{"formula": "La2InSi", "sg": "Fm-3m", "xc": "DFT-LDA", "volume [Å³ per atom]": 27}
{"formula": "VGeSi", "sg": "No. 107", "xc": "rev-vdW-DF2", "volume [Å³ per atom]": 14}
{"formula": "Mg4LaSi3", "sg": "No. 123", "xc": "PET-MAD-S 1.6 (machine-learned potential)", "volume [Å³ per atom]": 21}
{"formula": "GdVO4", "sg": "No. 125", "xc": "GGA-PBEsol", "lattice constant a [Å]": 5.479, "lattice constant c [Å]": 4.736, "density [g/cm³]": 6.357, "mean distance to the nearest neighbour [Å]": 1.839, "shortest distance from Gd to its first shell of neighbours [Å]": 2.385, "longest distance from Gd to its first shell of neighbours [Å]": 2.385, "experiment": "GdVO4 (I41/amd): density = 5.47 g/cm³ (single crystal)"}
{"formula": "L12-ordered Fe3Pt", "case": "-1.2% (110) biaxial strain", "xc": "HSE", "net magnetic moment [μB per atom]": 2.5, "experiment": "unstrained Fe3Pt (Cu3Au (L1_2) type, ordered, Pm-3m): saturation moment per atom = 2.2 μB (extrapolated to 0 K, magnetization)"}
{"formula": "Al2Se5", "sg": "No. 87", "case": "-1% (001) biaxial strain", "xc": "GGA-PBEsol", "lowest optical phonon at the zone centre (negative if imaginary) [cm⁻¹]": 99.01, "mean electronic relative permittivity": 10.60, "long-wavelength refractive index (mean over directions)": 3.255, "birefringence (extraordinary less ordinary index)": -0.846}
{"formula": "Ti3Mo", "sg": "No. 71", "case": "cell parameters taken from V3Mo", "xc": "GGA-PBEsol", "resistivity at 300 K [μΩ cm]": 33}
{"formula": "SnPtS2Te2", "sg": "P2/m", "case": "-3.6% uniaxial strain along [100], other dimensions held", "xc": "rVV10", "remark": "doubtful: it relaxed to a cell whose proportions differ from the given one's by over 8%", "density of states within about 0.2 eV of the Fermi level [states/eV per atom]": 0.290, "energy relative to the unstrained cell [meV/atom]": 4.319, "uniaxial stress, positive in tension [GPa]": -1.543}
{"formula": "SiGe3C4", "sg": "No. 6", "xc": "rSCAN", "calculated band gap [eV]": 0.0}
{"formula": "ZrTiCo2Si2", "sg": "No. 74", "xc": "OFR2", "density of states within about 0.4 eV of the Fermi level [states/eV per atom]": 0.692, "energy of mixing from ZrCoSi and TiCoSi in the P4/nmm structure [meV/atom]": 23.40}
{"formula": "Mg3CuNi2In3", "sg": "No. 189", "xc": "MACE-MPA-0 (machine-learned potential)", "shear modulus (Hill average) [GPa]": 27.93, "Young's modulus (Hill average) [GPa]": 73.63, "elastic constant C11 [GPa]": 113.1, "elastic constant C12 [GPa]": 45.10, "elastic constant C13 [GPa]": 55.66, "elastic constant C33 [GPa]": 76.12}
{"formula": "Ca2Pd3Cu", "sg": "No. 166", "case": "cell parameters taken from Ca2Pd3Ag", "xc": "r²SCAN", "calculated band gap [eV]": 0.0}
{"formula": "Ca3Zn3S5Se", "sg": "No. 156", "xc": "r2SCAN+D3(BJ)", "hole mass (harmonic mean over directions) [m_e]": 0.475}
{"formula": "half-Heusler TaPtGa", "case": "uniaxial strain ε = +2% along [110]", "xc": "GGA-PBEsol", "volume [Å³ per atom]": 18}
{"formula": "WMoRu2", "sg": "Pmmm", "xc": "DFT-LDA", "volume [Å³ per atom]": 14}
{"formula": "Sc3Zn", "sg": "No. 139", "xc": "HSE", "remark": "doubtful: it relaxed to a cell whose proportions differ from the given one's by over 8%", "density of states within about 0.2 eV of the Fermi level [states/eV per atom]": 0.812, "mean Fermi velocity [10⁵ m/s]": 3.038, "elastic constant C11 [GPa]": -9.76, "elastic constant C12 [GPa]": 156.3, "elastic constant C13 [GPa]": 35.17, "elastic constant C33 [GPa]": 117.0}